Calculated properties

[DFT (r2SCAN)] monoclinic ZrTiIr2Bi2 (space group Pm): average electron effective mass = 0.17 m0
[r2SCAN+U] SrMnGe2O6 (space group C2/c): average electron effective mass = 0.40 m0
[DFT (r2SCAN)] cubic AgPoF6 (space group Fm-3m): light transmittance τv of a 10 nm layer = 98 %, mean ε2 over 800–2500 nm (interband only, no Drude term) = 5.2
[DFT (r2SCAN)] orthorhombic CaCu2In (space group Pmma): mean net atomic charge of Ca from Bader analysis = 1.35 e, mean net atomic charge of Cu from Bader analysis = -0.38 e, mean net atomic charge of In from Bader analysis = -0.58 e
[DFT (r2SCAN)] BaNiRuAs2 (space group I-4m2): mean combined spin moment of each Ni atom and the polarization it induces = 0.52 μB
[r2SCAN+rVV10] C16H6O10V2 (space group I4122): 11 component of the elastic stiffness tensor in Voigt notation = 48.9 GPa, 12 component of the elastic stiffness tensor in Voigt notation = 47.0 GPa, 13 component of the elastic stiffness tensor in Voigt notation = 18.6 GPa, 33 component of the elastic stiffness tensor in Voigt notation = 130 GPa, 44 component of the elastic stiffness tensor in Voigt notation = 24.7 GPa, 66 component of the elastic stiffness tensor in Voigt notation = 22.5 GPa
[DFT (r2SCAN)] KBiP2S6 (space group P21): K0 = 16 GPa
[DFT (r2SCAN)] Sr2Mg6Si3 (space group P-62m): n(Si 3p) per atom summed over filled states = 4.3, EF-referenced center of mass of the occupied Si 3p partial DOS = -2.03 eV
[r2SCAN+rVV10] C19H14O2 (space group P-1): volume per atom = 9 Å³/atom
[r2SCAN+rVV10] triclinic ScPSe2S2 (space group P-1): formation enthalpy = -1.0 eV/atom
[DFT (r2SCAN)] SrMn4Sb12 (space group Im-3): net spin moment = 0.0 μB per atom
[DFT (r2SCAN)] SrCaW2O8 (space group I-4m2): formation enthalpy = -2.8 eV/atom